DFT results

At the HSE06 level, LiAg₂₃RuSb₇O₃₂ (space group C2) shows a calculated bandgap of 1.16 eV.
According to HSE06, In₂Al(BO₃)₃ (space group P3̄c1) has a magnetic moment of 0.00 μ_B/atom.